{"compound": "(2×2)-O/Ru(0001) (0.25 ML, hcp hollow)", "system": "surface Ru atom (bonded to 2 H, O and 9 Ru; 1.1 Å below the adsorbate-free surface's top heavy atom) beside reacted SiH3(NMe2) (split into C2H7NSi (on Ru) and 2 × H (on Ru)), surface concentration Γ = 0.99 nm⁻²", "method": "r2SCAN ΔSCF on r2SCAN+rVV10 geometries", "remark": "its lab check passed, but had no case like this; other products may be lower", "Ru 3d5/2 XPS peak position on a Fermi-referenced binding-energy scale calibrated with one measured line [eV]": 279.98, "ΔE_B(Ru 3d5/2) relative to the substrate line [eV]": -0.01, "initial-state term of ΔE_B(Ru 3d5/2) relative to the substrate line [eV]": 0.10, "final-state relaxation term in BE(Ru 3d5/2) − BE(substrate Ru 3d5/2) [eV]": -0.11}